Calculated properties

We ran PBEsol on r2SCAN geometries on Re migration by the vacancy mechanism in VN (space group P-6m2) (on V's site, paired with a vacancy of V, rich limits set by the pure elements or spontaneous vacancies, ignoring other compounds) (remark: the same calculation in r2SCAN missed its lab check; diffusion in real samples may be far faster) and found that its activation energy of diffusion with equilibrium vacancies (V-rich) is 7.33 eV and its activation energy of diffusion with equilibrium vacancies (N-rich) is 4.57 eV.